Simulation summary

## Cu-Al compound CuAl2 (space group I4/mcm), Fe replacing Cu
DFT (PBEsol) results
remark: not checked against measurements; it's magnetic in only some functionals
formation energy relative to the most stable Fe site in the extreme Cu-rich limit, where a native defect has zero formation energy: 0.00 eV
formation energy relative to the most stable Fe site in the extreme Al-rich limit, where a native defect has zero formation energy: 0.00 eV
defect formation energy relative to the lowest-energy Fe site, with chemical potentials halfway between their extremes: 0.00 eV